First-principles data

compound  symmetry  method  remark  magnetic moment per atom [Bohr magnetons per atom]
Gd7BiNb8O32  C2  r²SCAN  the magnetic order is undecided  0.15
CaZrGeO5  P-1  HSE  -  0.00
Cu5Au3  Cmmm  r²SCAN  -  0.00
Sc6Sb5Te  C2/m  r2SCAN+rVV10  -  0.00
Sc4TaRu5  P4/mmm  r²SCAN  -  0.00
Zr7MoO16  P1  r²SCAN  the magnetic order is undecided  0.08
Lu5Te7  C2/m  r²SCAN  -  0.00
AgCd2GaSe2S2  Fmm2  r2SCAN+rVV10  -  0.00
CaZn2F6  P-31m  r2SCAN+rVV10  -  0.00
PbMg7Cd24Te32  Fmm2  HSEsol  -  0.00
NiGa3(NO2)4(NO3)16  P1  r2SCAN+rVV10  the magnetic order is undecided  0.04
PdSeO4  C2/c  optB86b-vdW  -  0.00
Na2O2  P-62m  r²SCAN  -  0.00
L10 VPt  -  r²SCAN  -  0.00
CdBeO2  I-42d  r2SCAN+rVV10  -  0.00
Ru2VIn  Fm-3m  r²SCAN  -  0.00
SrMnO2I  Cmcm  r2SCAN+U  -  0.00
ScVB4  P6/mmm  r²SCAN  -  0.00
NiGaF6  R-3  r²SCAN  -  0.00
LiNb2Se4  P-3m1  r²SCAN  -  0.00
MgCdSe2  P-4m2  r2SCAN+rVV10  -  0.00
Ti4NiC2  I4/mmm  r²SCAN  -  0.00
ZnIn2SnO6  R3  r²SCAN  -  0.00
LiSr3TaO6  R-3c  HSE  -  0.00